According to DFT (PBEsol), the (10-10) face of Pb2SnS2Te [P-3m1] (t_film = 7.4 Å) has a surface energy σ of 0.30 J m-2. At the HSE06 hybrid DFT level, a neutral Ti vacancy defect (next to 8 Ti) in Ti5Nb2Au [I4/mmm] (32-atom host supercell) shows a DOS near E_F (about ±0.4 eV) of 0.983 states/eV per atom. At the DFT (PBEsol) level, a neutral Y vacancy defect in YFeC [P4_2/mmc] (24-atom host supercell, chemical potentials taken from the elemental phases) shows a formation enthalpy of 5.98 eV. According to MS-PBEl, C-site Si in Zr3AlC2 MAX phase (1 out of 16) has a DOS near E_F (about ±0.4 eV) of 0.286 states/eV per atom. At the HSE06 hybrid DFT level, the (110) face of MgRuIrGe [F-43m] (t_film = 8.5 Å) shows an E_vac − E_F of 4.39 eV. At the BEEF-vdW level, a neutral Ce vacancy defect in CeRu2Ge2 [I4/mmm] (25-atom host supercell) shows a DOS near E_F (about ±0.4 eV) of 1.260 states/eV per atom, a spin polarization P close to the Fermi level of 46.31 %, a total spin moment m_s of the cell of 3.152 μB and a maximum local spin moment of 0.737 μB. At the PET-MAD-S 1.6 (machine-learned potential) level, Ga3NPSb [P3m1] shows a single-crystal elastic constant C44 of 34.56 GPa, a ν_H of 0.332, a longitudinal acoustic velocity (polycrystalline average) of 4.650 km s⁻¹, a transverse sound velocity v_t of the polycrystalline aggregate of 2.332 km s⁻¹ and a θ_D from elastic constants of 288.2 K. At the r2SCAN meta-GGA level, LaCo2SiP [I4mm] (remark: without LO-TO splitting) shows a maximum zone-center phonon frequency (no LO-TO splitting) of 374 1/cm. According to DFT (PBEsol), La-site Ba (next to 2 Si and 4 Te) in La5SiTe4 [I4/m] (1 out of 20) has a substitutional energy of 0.29 eV. According to r2SCAN meta-GGA, B-site Ge (next to 1 C) in B6C [R-3m] (1 out of 48) has a lattice constant a of 5.605 Å, a lattice parameter c of 12.25 Å, an average nearest-neighbor distance at the doped site of 1.786 Å and a relative change in volume per atom of 2.307 %. According to HSE06 hybrid DFT, a neutral In-on-Al antisite (site 2 of 5) in In2Al5As5Sb2 [Cm] (42-atom host supercell) has a computed largest spacing between adjacent energy levels near the Fermi level of 0.967 eV and a computed energy gap between occupied and unoccupied states of 0.967 eV. At the HSE06 hybrid DFT level, the (001) face of ZrSi2O6 [C2/c] (t_film = 7.6 Å) shows a computed electronic band gap of 5.28 eV. At the HSE06 hybrid DFT level, Si-site Au in wadsleyite-type zinc silicate (1 out of 4) (remark: doubtful: it includes the strain energy of another functional's geometry) shows a substitutional energy of 12.12 eV. At the DFT-LDA level, LaZr7Si4 [Imma] (far configuration) shows a DOS near E_F (about ±0.4 eV) of 0.780 states/eV per atom. According to MACE-MPA-0+D3(BJ) (machine-learned potential), a neutral Ga vacancy defect (site 2 of 6) in Ga8As3Sb5 [Amm2] (32-atom host supercell, chemical potentials taken from the elemental phases) has a formation enthalpy of 1.47 eV. At the r2SCAN+rVV10 level, Ag-site Pb (next to 5 Ag and 5 Sc) in Sc2AuAg3 [P4mm] (1 out of 12) shows a DOS near E_F (about ±0.4 eV) of 0.285 states/eV per atom. According to optB86b-vdW, MoRu6 [C2/m] (remark: doubtful: it includes the strain energy of another functional's geometry) has a ΔE_f of 0.08 eV atom⁻¹. According to DFT (PBEsol), Y3ScSb3Te [Amm2] has a ΔE_f of -1.21 eV atom⁻¹. According to r2SCAN meta-GGA, Mn4Ni5PdCu2 [I4mm] has a DOS near E_F (about ±0.4 eV) of 0.405 states/eV per atom, a spin polarization P close to the Fermi level of -26.64 %, a maximum local spin moment of 3.849 μB and an excess enthalpy over a mechanical mixture of P4/mmm Mn2Pd3Cu and P4/mmm Mn2Ni3Cu of 21.26 meV per atom. At the r2SCAN+rVV10 level, Ti6Cu4InPb5 [Amm2] (remark: doubtful: the cell and its end members may not have kept one structure) shows an excess enthalpy over a mechanical mixture of P-62m Ti3Cu2In3 and P-62m Ti3Cu2Pb3 of 3.450 meV per atom. At the HSE06+BSE level, Ca2SnO4 (calcium orthostannate) [I4/mmm] shows a 589 nm refractive index with excitonic contributions included of 2.019. At the r2SCAN meta-GGA level, a neutral Ir-on-Ge antisite (4-fold site) in La2Ir4RhGe3 [P-4m2] (30-atom cell, from the pure elements) shows a formation enthalpy of 1.47 eV. At the r2SCAN meta-GGA level, MnPd3Ga2 [P4/mmm] shows a ΔE_f of -0.56 eV atom⁻¹. According to r2SCAN meta-GGA, a neutral Rh-on-Cu antisite (next to 10 Cu and 2 Rh) in RhCu7 [Fm-3m] (32-atom host supercell) has a DOS near E_F (about ±0.4 eV) of 0.475 states/eV per atom. According to r2SCAN meta-GGA, the (010) face of Ti6TaIn5 [Cmmm] (t_film = 19.7 Å) has an E_vac − E_F of 4.37 eV. According to DFT (PBEsol), the (101) face of NbIr [P4/mmm] (t_film = 6.9 Å) (remark: doubtful: the cells may differ in a second way, such as a distortion that only some of them made, so their differences needn't come from the stated change) has a DOS near E_F (about ±0.2 eV) of 1.174 states/eV per atom. At the rVV10 level, a sheet of CaPb2O2Cl2 [C2/m] (2 layers) shows an ionization potential (IP) of 6.09 eV. According to r2SCAN meta-GGA, Hf2Ti2N [Cmmm] has a mass per unit volume of 9.356 g/cc, a ⟨d_NN⟩ of 2.143 Å, a lattice constant a of 6.988 Å, a lattice constant b of 7.449 Å, a lattice parameter c of 3.183 Å and a mean Ti NN distance of 2.085 Å. According to optPBE-vdW, Mg-site Sb in güggenite (MgCu2O3) (1 out of 8) has a DOS near E_F (about ±0.4 eV) of 0.428 states/eV per atom. At the rVV10 level, an atomically thin sheet of MgGeF4 [P1] (2 layers thick) shows a cleaving energy of 0.44 J m-2. According to r2SCAN meta-GGA, Si2GeSn [Pmm2] has a DOS near E_F (about ±0.4 eV) of 0.077 states/eV per atom. According to N12, the (10-10) surface of ZrNiAuAl [P-3m1] (7.4 Å film) has an E_vac − E_F of 3.71 eV.